{"compound": "Be2OF2", "space_group": "P-6m2, hexagonal", "method": "r2SCAN", "average volume per atom [A^3/atom]": 9}
{"compound": "thallium lead selenide (Tl4PbSe3)", "space_group": "I4/mcm, tetragonal", "method": "PBE", "ΔHf [eV per atom]": -0.4}
{"compound": "lithium iron nitride (Li8Fe3N6)", "space_group": "Ibam, orthorhombic", "method": "r2SCAN", "total magnetic moment per atom [μ_B/atom]": 0.1}
{"compound": "Li2FeF5", "space_group": "C2/c", "method": "r2SCAN+U", "average volume per atom [A^3/atom]": 10}
{"compound": "calcium tin fluoride (CaSnF4)", "space_group": "P4/nmm, tetragonal", "method": "HSE06+D3", "ΔHf [eV per atom]": -3.1}
{"compound": "yttrium gold telluride (YAuTe2)", "space_group": "P-3m1, trigonal", "method": "HSE06", "calculated E_gap [eV]": 0.5}
{"compound": "K2GeO3", "space_group": "Cmc21, orthorhombic", "method": "r2SCAN+U", "average volume per atom [A^3/atom]": 18}
{"compound": "MnNi2Be", "space_group": "P4/mmm", "method": "r2SCAN", "density ρ [g cm⁻³]": 7.36, "decomposition energy (negative if stable) [meV atom⁻¹]": 12, "cohesive energy (E_coh) [eV per atom]": 4.45, "total density of states (TDOS) at EF [per eV per atom]": 0.17}
{"compound": "chromium vanadium oxide (Cr2V7O10)", "space_group": "P-1, triclinic", "method": "r2SCAN+U", "density ρ [g cm⁻³]": 5.29}
{"compound": "lithium bismuth copper fluoride (LiBiCu2F8)", "space_group": "I422, tetragonal", "method": "r2SCAN", "calculated E_gap [eV]": 2.2}
{"compound": "CrFeNi2 intermetallic", "space_group": "I4/mmm, tetragonal", "method": "r2SCAN", "energetic preference for ferromagnetism over the lowest-lying alternative ordering [meV per magnetic atom]": -226}
{"compound": "NaAlSiC2", "space_group": "P3m1", "method": "HSE06", "total magnetic moment per atom [μ_B/atom]": 0.0}